Calculated properties

Within DFT-LDA, marcasite-type ruthenium diphosphide ([100] axis strained uniaxially by +1%) is found to have an electron effective mass m* of 0.63 mₑ.